{"compound": "BInTi2Zr", "space_group": "P4/mmm", "method": "PBEsol", "compression modulus [GPa]": 130}